Calculated properties

AgHf$_{4}$N$_{3}$ (R-3m, #166), temperature: 300, mass of: N, mass: 56.0 by Boltzmann equation in the hybrid HSE06, with N's mass set to 56 (remark: without scattering by electrons; metallic, and in good metals electrons carry most of the heat; the lattice part leaves out scattering by electrons, so may be too high) -> ⟨κ$_{l}$⟩ (300 K, BTE, HSE06, one element assigned a different mass) 5.11 W m-1 K-1, lattice thermal conductivity along the most conductive direction at 300 K from the Boltzmann transport equation (HSE06, atomic mass of one element changed) 6.51 W m-1 K-1, lowest directional κ$_{L}$ at 300 K from the HSE06 phonon Boltzmann transport equation with one element's mass modified 2.32 W m-1 K-1, HSE06 BTE anisotropy factor of κ$_{lat}$ (max/min over directions) at T = 300 K with the mass of one atomic species changed 2.81, average isotopically pure lattice thermal conductivity at 300 K (BTE, HSE06, atomic mass of one element changed) 5.16 W m-1 K-1, HSE06 phonon BTE thermal conductivity in the a direction at 300 K with a modified mass for one atomic species 6.51 W m-1 K-1
Sc2ZrO5 (Cmc21), temperature: 300, mass of: Zr, mass: 47.9 by Boltzmann equation in the hybrid HSE06, with Zr's mass set to 47.9 -> ⟨κ$_{l}$⟩ (300 K, BTE, HSE06, one element assigned a different mass) 14.02 W m-1 K-1, lattice thermal conductivity along the most conductive direction at 300 K from the Boltzmann transport equation (HSE06, atomic mass of one element changed) 15.79 W m-1 K-1, lowest directional κ$_{L}$ at 300 K from the HSE06 phonon Boltzmann transport equation with one element's mass modified 12.40 W m-1 K-1, HSE06 BTE anisotropy factor of κ$_{lat}$ (max/min over directions) at T = 300 K with the mass of one atomic species changed 1.27, average isotopically pure lattice thermal conductivity at 300 K (BTE, HSE06, atomic mass of one element changed) 14.05 W m-1 K-1, HSE06-BTE average phonon linewidth normalized by frequency at 300 K with mass substitution on one element 1.55 %